Calculated properties

Task: estimate the r²SCAN result for monoclinic Sm$_{3}$SbO$_{3}$ in #12.
Answer: electron polaron mass 2.2 m_e

Q: What does r²SCAN give for rhombohedral Na$_{3}$AuS$_{2}$ in #167?
A: The electron polaron mass is 0.98 m_e.

Task: estimate the r²SCAN result for YNbO4 in P2/c.
Answer: electron polaron mass 5.1 m_e and hole polaron mass 4.9 m_e

Q: What does r²SCAN give for rhombohedral Ba$_{3}$LaInO$_{6}$ in #167?
A: The electron polaron mass is 1.2 m_e.

Task: estimate the r²SCAN result for monoclinic ScMo$_{2}$O$_{7}$F in #13.
Answer: electron polaron mass 4.1 m_e, hole Frohlich coupling 4.11 and hole polaron binding 330 meV

Task: estimate the r²SCAN result for SrBi2O4 in I41.
Answer: electron polaron mass 2.0 m_e

Q: What does r²SCAN give for monoclinic zirconia in #14?
A: The electron polaron mass is 4.5 m_e.

Q: What does r²SCAN give for baddeleyite-type niobium oxynitride?
A: The electron polaron mass is 1.8 m_e and the hole polaron mass is 2.2 m_e.

Q: What does r²SCAN give for K3NaSi4 in P21/c?
A: The electron polaron mass is 1.1 m_e.

Task: estimate the r²SCAN result for tetragonal La$_{2}$MgO$_{2}$Se$_{2}$ in #115.
Answer: electron polaron mass 1.5 m_e

Task: estimate the r²SCAN result for chalcopyrite BeGeAs$_{2}$.
Answer: electron polaron mass 0.36 m_e and hole polaron mass 0.33 m_e

Task: estimate the r²SCAN result for rhombohedral Mg$_{2}$TiSnO$_{6}$ in #146.
Answer: electron polaron mass 4.2 m_e

Task: estimate the r²SCAN result for cubic Ru$_{2}$ZrSi in #225.
Answer: electron polaron mass 0.66 m_e

Q: What does r²SCAN give for Ca5Si2N6 in C2/m?
A: The electron polaron mass is 2.8 m_e.

Task: estimate the r²SCAN result for tetragonal K$_{5}$Pr$_{4}$Si$_{4}$O$_{16}$F in #82.
Answer: electron polaron mass 1.7 m_e

Q: What does r²SCAN give for monoclinic ZnGa$_{2}$TeO$_{6}$ in #15?
A: The electron polaron mass is 1.5 m_e.